P-6m2 WC(10-10) on I4/mmm La2O2Te(103) was studied in r²SCAN+rVV10 (remark: this method failed a lab check: work of separation), where its interface separation energy equals 1.21 J m-2.

an InSb (110) (F-43m)/SnO2 (100) (P4_2/mnm) junction, fit 4 was studied in r²SCAN+rVV10, where its interface separation energy equals 0.717 J m-2, its d_min (film–substrate) equals 2.09 Å and its interface dipole barrier equals -1.41 eV.